DFT results

Pt2NiZn (I4/mmm), (100) surface, 5.8 Å film / WC / net magnetization 0.2 μ_B/atom
In3Al2PSb4 (R3m, #160), (11-20)-oriented surface, 8.8 Å film / r²SCAN / CBM depth below vacuum 3.9 eV
Ta12Sn3Au (Fm-3, #202) / PET-MAD-S 1.6 (machine-learned potential) / formation enthalpy -0.1 eV per atom
NaCl-type InAs / HSE06 / DOS within ~0.2 eV of EF 0.494 states/eV per atom / mean Fermi speed 8.721 10⁵ m/s
Ag2CdSiS3Se (Cm, #8), (010)-oriented surface, 15.7 Å film / WC / calculated smallest valence-to-conduction band gap at the same k-point 1.303 eV
LiFeHf2O6 (R3, #146) / MACE-MPA-0 (machine-learned potential) / B0 125 GPa
Cd3Mg2ZnSe5Te (Cm, #8) / HSE06 / cell volume per atom 28 Å³/atom
Au12Ag3Al (P4/mmm, #123), mercury-on-gold substitution (site 2 of 5), 1 in 24 / r²SCAN / DOS within ~0.4 eV of EF 0.280 states/eV per atom
MgZn2Se2Te (P3m1, #156), bismuth-on-selenium substitution (site 4 of 4), 1 in 12 / LC-ωPBE (remark: doubtful: the run may have ended in a false, metastable or unconverged electronic or spin state) / calculated widest DOS gap near the Fermi level EF 2.449 eV / calculated E_LUMO − E_HOMO 0.000 eV / total magnetic moment per cell 0.000 Bohr magnetons / maximum site-projected spin moment 0.000 Bohr magnetons
Zr4CoAg (P4/mcc, #124) / PBEsol / B0 118 GPa
NaAuO2 (Cmcm, #63), neutral gold vacancy, 48-atom cell / vdW-DF2 / calculated widest DOS gap near the Fermi level EF 0.845 eV / calculated E_LUMO − E_HOMO 0.000 eV
Y3LuN2Bi2 (Imma) / MACE-MPA-0 (machine-learned potential) / polycrystalline shear wave velocity 1.996 km s⁻¹ / elastic Debye temperature θD 233.5 K
GaCl (C2/m, #12), sheet, 3 layers / LDA / IP 4.9 eV
ZrAgAl, (001) film, about 11 Å thick (on the ordered crystal's own axes), with Hg for the outermost Ag / r²SCAN / WF 4.3 eV
V2TiO5 (Cmcm, #63), (001)-oriented surface, 14.6 Å film / r²SCAN / IP 3.9 eV
Sc2Ni3Ge (P6_3/mmc, #194) / PET-OMat-S (machine-learned potential) / B0 132 GPa
TlIn3Sc4O8 (Pm, #6) / PBEsol / electron band mass 0.48 m₀
ZrMo2VS8 (Pmm2, #25), chlorine-on-sulfur substitution (next to 2 Mo and 1 V), 1 in 16 / HSE06+D3(BJ) / DOS within ~0.4 eV of EF 0.247 states/eV per atom
KZnP, (11-20) film, about 8 Å thick, with Na for the outermost K / HSE06 / calculated smallest valence-to-conduction band gap at the same k-point 2.268 eV
IrSn2 (Fm-3m, #225), germanium-on-tin substitution, 12.5% Ge / PBEsol / DOS within ~0.4 eV of EF 0.439 states/eV per atom
BaCuPS4 (I-4, #82) / r²SCAN / electron band mass 1.56 m₀
LaPtPdAl2 (P4/nmm, #129), (100)-oriented surface, 6.5 Å film / PBEsol / WF 3.9 eV
Sc4Ru3Co (I4/mmm, #139) / r²SCAN+rVV10 / DOS within ~0.2 eV of EF 0.697 states/eV per atom
RbMnO2 (P-1, #2), nitrogen-on-oxygen substitution (site 4 of 6), 1 in 12 / r²SCAN+rVV10 (remark: not the ground state) / ΔE_sub 3.4 eV